Calculated properties

DFT (r2SCAN) predicts that a defect pair of a N atom occupying an O lattice site and an O monovacancy in cubic Y2O3 (Ia-3) (C1 geometry, q = +1) has a bond length N-Y (the shortest at the defect) of 2.169 Å and a net spin moment of 0 μB.